CaLaSi2 (No. 63) by GGA-PBEsol => bulk elastic modulus 58 GPa